{"compound": "trigonal sodium sulphite", "space_group": "P-3, trigonal", "method": "r2SCAN meta-GGA", "ω_max [cm-1]": 1040, "highest Γ-point LO phonon wavenumber [cm-1]": 1040, "average phonon wavenumber [cm-1]": 360, "first-moment Debye temperature [K]": 691, "largest phonon DOS gap [cm-1]": 302, "zero-point energy correction [meV per atom]": 67.0}
{"compound": "monoclinic Si₂Se₃S", "space_group": "Cm, monoclinic", "method": "r²SCAN+rVV10", "ω_max [cm-1]": 574, "highest Γ-point LO phonon wavenumber [cm-1]": 566, "average phonon wavenumber [cm-1]": 238, "first-moment Debye temperature [K]": 456, "largest phonon DOS gap [cm-1]": 45, "zero-point energy correction [meV per atom]": 44.2}
{"compound": "orthorhombic SmNiGa₂", "space_group": "Cmmm, orthorhombic", "method": "r2SCAN meta-GGA", "ω_max [cm-1]": 306, "average phonon wavenumber [cm-1]": 148, "first-moment Debye temperature [K]": 284, "largest phonon DOS gap [cm-1]": 0, "zero-point energy correction [meV per atom]": 27.5, "heat capacity per unit mass at constant volume and 298 K [J/g·K]": 0.273}
{"compound": "monoclinic Cs₂Na₂IrO₄", "space_group": "C2/m, monoclinic", "method": "r2SCAN meta-GGA", "ω_max [cm-1]": 718, "average phonon wavenumber [cm-1]": 238, "first-moment Debye temperature [K]": 457, "largest phonon DOS gap [cm-1]": 132, "zero-point energy correction [meV per atom]": 44.3, "heat capacity per unit mass at constant volume and 298 K [J/g·K]": 0.342}
{"compound": "rhombohedral Na₂MoBr₆", "space_group": "R-3, rhombohedral", "method": "r²SCAN+U+rVV10", "ω_max [cm-1]": 259, "highest Γ-point LO phonon wavenumber [cm-1]": 255, "average phonon wavenumber [cm-1]": 123, "first-moment Debye temperature [K]": 235, "largest phonon DOS gap [cm-1]": 26, "zero-point energy correction [meV per atom]": 22.8}
{"compound": "trigonal Ba₂Cd₂O₂TeSe", "space_group": "P3m1, trigonal", "method": "r²SCAN+rVV10", "ω_max [cm-1]": 510, "average phonon wavenumber [cm-1]": 160, "first-moment Debye temperature [K]": 307, "largest phonon DOS gap [cm-1]": 102, "zero-point energy correction [meV per atom]": 29.8, "heat capacity per unit mass at constant volume and 298 K [J/g·K]": 0.252}
{"compound": "tetragonal Ba₃Hf₂O₅S₂", "space_group": "I4/mmm, tetragonal", "method": "r2SCAN meta-GGA", "ω_max [cm-1]": 750, "highest Γ-point LO phonon wavenumber [cm-1]": 750, "average phonon wavenumber [cm-1]": 239, "first-moment Debye temperature [K]": 459, "largest phonon DOS gap [cm-1]": 0, "zero-point energy correction [meV per atom]": 44.5}
{"compound": "Ba3SnO", "space_group": "Imma", "method": "r²SCAN+rVV10", "remark": "has imaginary modes; may be too low, without LO-TO splitting", "ω_max [cm-1]": 304}
{"compound": "Pd2NbAl", "space_group": "P4/mmm", "method": "r2SCAN meta-GGA", "ω_max [cm-1]": 375, "average phonon wavenumber [cm-1]": 179, "first-moment Debye temperature [K]": 344, "largest phonon DOS gap [cm-1]": 45, "zero-point energy correction [meV per atom]": 33.4, "heat capacity per unit mass at constant volume and 298 K [J/g·K]": 0.279}
{"compound": "cubic barium tin oxide", "method": "r2SCAN meta-GGA", "ω_max [cm-1]": 754, "highest Γ-point LO phonon wavenumber [cm-1]": 710, "average phonon wavenumber [cm-1]": 291, "first-moment Debye temperature [K]": 559, "largest phonon DOS gap [cm-1]": 66, "zero-point energy correction [meV per atom]": 54.2, "measured": "Debye temperature = 522 K (cubic, ceramic, from elastic constants, about 95% dense, ultrasonic pulse-echo)"}
{"compound": "orthorhombic barium yttrium oxide", "space_group": "Cmcm, orthorhombic", "method": "r2SCAN meta-GGA", "ω_max [cm-1]": 600, "highest Γ-point LO phonon wavenumber [cm-1]": 600, "average phonon wavenumber [cm-1]": 274, "first-moment Debye temperature [K]": 525, "largest phonon DOS gap [cm-1]": 0, "zero-point energy correction [meV per atom]": 50.9}
{"compound": "NiPtO3", "space_group": "R-3", "method": "r²SCAN+U", "ω_max [cm-1]": 659, "average phonon wavenumber [cm-1]": 386, "first-moment Debye temperature [K]": 741, "largest phonon DOS gap [cm-1]": 107, "zero-point energy correction [meV per atom]": 71.9, "heat capacity per unit mass at constant volume and 298 K [J/g·K]": 0.304}
{"compound": "orthorhombic CaSn₄Te₅", "space_group": "Immm, orthorhombic", "method": "r²SCAN+rVV10", "ω_max [cm-1]": 184, "highest Γ-point LO phonon wavenumber [cm-1]": 184, "average phonon wavenumber [cm-1]": 86, "first-moment Debye temperature [K]": 166, "largest phonon DOS gap [cm-1]": 19, "zero-point energy correction [meV per atom]": 16.1}
{"compound": "orthorhombic magnesium tantalate", "space_group": "Pbcn, orthorhombic", "method": "r2SCAN meta-GGA", "ω_max [cm-1]": 914, "average phonon wavenumber [cm-1]": 392, "first-moment Debye temperature [K]": 753, "largest phonon DOS gap [cm-1]": 0, "zero-point energy correction [meV per atom]": 73.0, "heat capacity per unit mass at constant volume and 298 K [J/g·K]": 0.342}
{"compound": "triclinic C₈H₁₈Cl₄Si₂", "space_group": "P-1, triclinic", "method": "r²SCAN+rVV10", "ω_max [cm-1]": 3103, "highest Γ-point LO phonon wavenumber [cm-1]": 3103, "average phonon wavenumber [cm-1]": 1152, "first-moment Debye temperature [K]": 2210, "largest phonon DOS gap [cm-1]": 1491, "zero-point energy correction [meV per atom]": 214.3}
{"compound": "cubic Cs₂CrF₆", "space_group": "Fm-3m, cubic", "method": "r²SCAN+U", "ω_max [cm-1]": 653, "highest Γ-point LO phonon wavenumber [cm-1]": 653, "average phonon wavenumber [cm-1]": 239, "first-moment Debye temperature [K]": 458, "largest phonon DOS gap [cm-1]": 166, "zero-point energy correction [meV per atom]": 44.4}